We ran PBE0-D3(BJ)//ωB97X-D3(BJ) on gas-phase F⁺ formation via e⁻ + RhF → Rh + F⁺ + 2e⁻ (remark: not checked against measurements; a ground state's spin is unsure; an atom's spin-orbit lowering may be too small) and found that its thermochemical threshold energy at 0 K is 21.28 eV.